According to PBEsol, rock-salt strontium monosulfide(001) (Fm$\bar{3}$m) (11.8-Å-thick slab) (remark: doubtful: it includes the strain energy of another functional's geometry) has a surface energy of 0.43 J/m2.

According to PBE+D3, a neutral Ba vacancy in BaSrCl4 (P4/mmm) (24-atom cell) has a theoretical widest gap near the Fermi level of 5.105 eV and a theoretical gap between filled and empty levels of 0.000 eV.

According to LDA, a film, in (100) orientation, of TaWMo (roughly 8 angstroms thick, using the ordered phase's crystallographic axes, outermost molybdenum atoms replaced by rhenium) has a work function of 3.87 eV.

At the WC level, Ge$_2$BiSbTe$_5$(010) (Cm) (6.1-Å-thick slab) (remark: doubtful: it includes the strain energy of another functional's geometry) shows a surface energy of 0.20 J/m2.

At the PBEsol level, the neutral O vacancy (VO) (site 2 of 2) in RbLaAu$_4$O$_8$ (I$\bar{4}$) (28-atom host supercell) shows a largest shift of a host atom of 0.433 Å.

At the LDA level, CdSiNSb(11$\bar{2}$0) (P3m1) (5.9-Å-thick slab) shows an ionization potential of 5.12 eV.

At the PET-MAD-S 1.6 (machine-learned potential) level, a neutral Se vacancy (site 2 of 4) in GeSb2Se4 (R3m) (28-atom cell, from the pure elements) (remark: doubtful: it includes the strain energy of another functional's geometry) shows a formation energy of 1.73 eV.

According to MACE-MPA-0+D3(BJ) (machine-learned potential), the neutral S vacancy (VS) (site 2 of 5) in ordered Hf$_{0.75}$Zr$_{0.25}$S$_{1.25}$Se$_{0.75}$ (Pm) (24 atoms per supercell, pure elements as reference) has a formation energy of 3.88 eV.

According to PBEsol, CsTlMg2Cl6 (P-6m2) has a density of 3.823 g/cm³, a mean distance to the nearest neighbour of 2.689 Å, a lattice constant a of 7.010 Å, a lattice constant c of 6.109 Å, a mean distance from Cs to its 12 nearest neighbours of 3.604 Å and a mean distance from Tl to its 12 nearest neighbours of 3.602 Å.

According to PBEsol, a neutral Cr-on-Mg antisite (CrMg) in magnesium chromite (I4$_1$/amd) (28-atom host supercell) has a mean outward shift of the defect site's first shell of neighbours of -0.015 Å and a largest shift of a host atom of 0.064 Å.

According to PBEsol, ordered Sc$_{0.25}$Al$_{0.75}$N (Pm$\bar{3}$m) has a shear modulus (Hill average) of 195.1 GPa, a Young's modulus (Hill average) of 461.3 GPa, a Poisson's ratio (Hill average) of 0.182, a longitudinal speed of sound in a polycrystal of 11.05 km/s, a transverse speed of sound in a polycrystal of 6.887 km/s and an elastic Debye temperature of 1079 K.

At the LDA level, the (001) surface of Mg4ZnO5 (Immm) (14.8 Å film) shows a mean distance to the nearest neighbour of 2.042 Å, a distance between the film's outermost nuclei of 13.18 Å and a shortest distance between two atoms of 1.974 Å.

According to PBEsol, AuAg$_9$Bi$_2$ (Cmmm) has a volume of 18.6 Å³/atom.

According to PBEsol, substitutional Cl on the S site (ClS) in sulvanite copper niobium sulfide (P$\bar{4}$3m) (with 12.5% chlorine) has a theoretical widest gap near the Fermi level of 1.133 eV and a theoretical gap between filled and empty levels of 0.000 eV.

According to LDA, α-cristobalite silicon(IV) oxide(001) (P4$_3$2$_1$2) (8.8-Å-thick slab) has an electron affinity of 4.73 eV. In the lab, SiO2 (amorphous) shows an electron affinity of 0.9 eV (300 K, approximate).

At the PBE level, delafossite LaCuO2 (R-3m) shows a theoretical smallest direct gap of 2.554 eV.

According to LDA, bulk Janus 3R-MoSSe (remark: doubtful: it includes the strain energy of another functional's geometry) has a formation energy of -0.93 eV/atom.

According to PBEsol, platinum ditelluride (P$\bar{3}$m1) has a formation energy of -0.42 eV/atom. Experimentally, it has a formation enthalpy of -14 kcal/mol (298 K).

According to optB88-vdW, the (11-20) surface of ZnSiN2 (R3m) (9.2 Å film) (remark: doubtful: it includes the strain energy of another functional's geometry) has a surface energy of 1.42 J/m2.

According to PBE, VTaC2 (P4/mmm) has a density of states within about 0.4 eV of the Fermi level of 0.513 states/eV per atom, a shear modulus (Hill average) of 207.8 GPa, a Young's modulus (Hill average) of 509.0 GPa, an elastic constant C11 of 574.8 GPa, an elastic constant C12 of 214.9 GPa and an elastic constant C13 of 131.2 GPa.

According to PBEsol, CaMg$_9$FeCo (P$\bar{6}$m2) has a volume of 20.9 Å³/atom.

According to PBE+D3(BJ), a sheet of CuSnO2 (P4mm) (2 layers) has a density of states within about 0.2 eV of the Fermi level of 0.299 states/eV per atom.

At the PBE level, HfTiN(010) (Cmmm) (15.1-Å-thick slab) shows a work function of 3.57 eV.

At the PBEsol level, TlBiTe2 (R-3m) shows a volume of 33.7 Å³/atom.